DFT results

Zn3S2Te (R3) was studied in PBEsol, where its directionally averaged hole effective mass (harmonic mean) equals 0.324 mₑ.
An Al-for-Ge substitution (Al_Ge) (site 5 of 5) in trigonal CGe5Si3Sn3 (P3m1, #156) (20% Al) was studied in rev-vdW-DF2, where its density of states within about 0.4 eV of the Fermi energy equals 0.190 states/eV per atom.
Within r²SCAN, β-silicon nitride is found to have a computed band gap of 4.90 eV. Experimentally, Si3N4 (amorphous) has a band gap of 5.0 eV (298 K).
A neutral S antisite on the Se site (S_Se) in a sheet of ordered GeS0.5Se0.5 (36-atom cell) was studied in HSE06, where its E_vac − E_VBM equals 4.66 eV.
Within PBE, Te substituting for As (next to 1 Ga and 3 In) in InGaAsSb (R3m) (12.5% Te) is found to have an a of 4.429 angstrom, a length of lattice vector c of 43.31 angstrom, an average nearest-neighbor distance at the 4-coordinate dopant site of 2.882 angstrom and a volumetric strain based on volume per atom of 2.378 %.
Within PBE, NaGa3 (Fm-3m) is found to have a cell volume per atom of 20.1 Å³ per atom.
Within PBE, a (001) film of GeSiW (about 12 Å thick ({110} on the underlying tetragonal axes), with Hf for the outermost Ge) is found to have an electron work function of 3.55 eV.
A neutral Si vacancy (V_Si) (next to 3 C) in trigonal CSi3 (P3m1, #156) (36-atom cell) was studied in GFN1-xTB (tight binding), where its density of states within about 0.4 eV of the Fermi energy equals 0.140 states/eV per atom.